DFT results

When a (100) slab of Ba3AlAs3 (space group Cmce, #64) is calculated with r2SCAN+rVV10, the adsorption energy of O from the exchange-correlation functional chosen for this run is 0.04 eV, the adsorption energy of S from the exchange-correlation functional chosen for this run is -1.23 eV and the E_ads(O) − E_ads(S) with the functional used in this run is 1.27 eV.